DFT results

When Sc2Zr3Zn3 in Immm is calculated with r2SCAN meta-GGA, the real part of the dielectric constant at a wavelength of 633 nm is 4.5 and the imaginary part of the dielectric constant at a wavelength of 633 nm is 24.